Simulation summary

r2SCAN predicts that a Ga atom (neighbours O at 1.82, 1.84, 1.87 and 1.94 Å; nearest metal Zn at 3.15 Å) in amorphous InGaZnO₄ cooled from the melt at 270 K/ps (defect-free quenched configuration #7) (remark: not checked against measurements; a learned potential made the glass) has a ΔE_B(Ga 1s, initial state) with respect to the pristine-film Ga average of 0.02 eV.